Computed values

When W_Al (4-fold site) in brownmillerite C2A (site fraction 1/8) is calculated with DFT (PBEsol), the total spin moment ms of the cell is 1 μB.
When Cd_In (site 1 of 2) in indium orthovanadate-I (site fraction 1/4) is calculated with r2SCAN meta-GGA, the total spin moment ms of the cell is 1 μB and the maximum atom-resolved spin moment is 0.365 μB.
When a neutral As vacancy (site 2 of 6) in InGaAl4As6 (Cm) (36-atom cell) is calculated with DFT (PBEsol) (remark: doubtful), the total spin moment ms of the cell is 0.222 μB and the maximum atom-resolved spin moment is 0.036 μB.
When a neutral W vacancy (site 2 of 2) in CuInW2O8 (P2) (24-atom cell) is calculated with DFT (PBEsol), the total spin moment ms of the cell is 4 μB and the maximum atom-resolved spin moment is 0.845 μB.
When Te substituting for Br in C2NH8Br (P21/m) (1 in 4) is calculated with rVV10, the total spin moment ms of the cell is 1 μB and the maximum atom-resolved spin moment is 0.399 μB.
When N_O (site 3 of 4) in ZrSrGe2O7 (C2, no. 5) (site fraction 1/21) is calculated with optB88-vdW, the total spin moment ms of the cell is 1 μB and the maximum atom-resolved spin moment is 0.855 μB.
We ran WC on Bi_Cd in CdCuAgSiSe4 (I-4, no. 82) (site fraction 1/4) (remark: doubtful) and found that its total spin moment ms of the cell is 0.189 μB and its maximum atom-resolved spin moment is 0.044 μB.
When Ga substituting for Zn in Ag2ZnI4 (Pmn21) (1 in 4) is calculated with r2SCAN meta-GGA, the total spin moment ms of the cell is 1 μB and the maximum atom-resolved spin moment is 0.280 μB.
When Mn_Mo in tetragonal barium molybdate(VI) (site fraction 1/4) is calculated with DFT (PBEsol), the total spin moment ms of the cell is 1 μB and the maximum atom-resolved spin moment is 0.720 μB.
When neutral v_Pt (site 3 of 4) in AuPt9V2 (P4/mmm, no. 123) (24-atom host supercell) is calculated with r2SCAN meta-GGA (remark: doubtful), the total spin moment ms of the cell is 1.929 μB.
We ran r2SCAN meta-GGA on P_Se in Ga2SeTe2 (Cc, no. 9) (site fraction 1/6) and found that its total spin moment ms of the cell is 1 μB and its maximum atom-resolved spin moment is 0.452 μB.
We ran BEEF-vdW on Al8IrCu7O16 (P2/m, no. 10) (distant dopant pair) (remark: doubtful: the moment doesn't fit the electron count, so bands are partly filled on this k-mesh) and found that its total spin moment ms of the cell is 3.109 μB and its maximum atom-resolved spin moment is 0.901 μB.
We ran DFT (PBEsol) on Ni_B in magnesium boronitride (P4/mmm, no. 123) (site fraction 1/4) and found that its total spin moment ms of the cell is 1 μB and its maximum atom-resolved spin moment is 0.988 μB.
We ran DFT-LDA on neutral Se_i in KCsSeF6 (P312, no. 149) (27-atom host supercell) and found that its total spin moment ms of the cell is 2 μB and its maximum atom-resolved spin moment is 1.035 μB.
When C_N in HfZnN2 (I-42d, no. 122) (site fraction 1/16) is calculated with PBEsol+SOC, the total spin moment ms of the cell is 0.979 μB, the maximum atom-resolved spin moment is 0.264 μB and the maximum magnitude of the site-projected orbital moment is 0.031 μB.
We ran r2SCAN meta-GGA on a Re substitutional on Sn in O8SiSn6 (#119) (1 in 12) and found that its total spin moment ms of the cell is 0.999 μB and its maximum atom-resolved spin moment is 0.927 μB.
We ran r2SCAN meta-GGA on a neutral In vacancy (site 1 of 2) in Cu2In2SiS6 (Cc) (44-atom cell) (remark: doubtful: the moment doesn't fit the electron count, so bands are partly filled on this k-mesh) and found that its total spin moment ms of the cell is 0.880 μB and its maximum atom-resolved spin moment is 0.218 μB.
We ran TM on Si_Sb in ordered Na2AgP0.5Sb0.5 (Amm2, no. 38) (site fraction 1/4) and found that its total spin moment ms of the cell is 0.996 μB and its maximum atom-resolved spin moment is 0.146 μB.
When Zr_V in VCsN2 (Fd-3m, no. 227) (site fraction 1/8) is calculated with DSH (remark: doubtful), the total spin moment ms of the cell is 1 μB.
We ran HSE06 hybrid DFT on Nb_Pt (site 1 of 2) in Pt2Sn2TiSe10 (P3m1, no. 156) (site fraction 1/6) (remark: doubtful) and found that its total spin moment ms of the cell is 1 μB.
We ran DFT (PBEsol) on Zn_Li in lithium hexafluorotantalate (R-3, no. 148) (site fraction 1/4) and found that its total spin moment ms of the cell is 1 μB and its maximum atom-resolved spin moment is 0.247 μB.
When a neutral Ge interstitial in Ge3SiC4 (P-6m2) (32-atom cell) is calculated with r²SCAN0 (remark: doubtful: the moment doesn't fit the electron count, so bands are partly filled on this k-mesh), the total spin moment ms of the cell is 1 μB and the maximum atom-resolved spin moment is 0.289 μB.
When Ag substituting for Al in ScAlO3 perovskite (Pnma) (1 in 8) is calculated with DFT-LDA, the total spin moment ms of the cell is 2 μB and the maximum atom-resolved spin moment is 0.753 μB.
When Au_Si in dimagnesium silicate (P-3m1, no. 164) (site fraction 1/6) is calculated with AM05, the total spin moment ms of the cell is 1 μB and the maximum atom-resolved spin moment is 0.503 μB.